Within HSE06 on r²SCAN geometries, an O atom (bonded to 3 In and 1 Zn at 2.05 to 2.15 Å) in amorphous InGaZnO4 of low density (5.53 g/cm³) (defect-free, quenched sample 6) (remark: such values missed their lab check; a learned potential made the glass) is found to have a C_Q (e²qQ/h) of ¹⁷O of -3.09 MHz.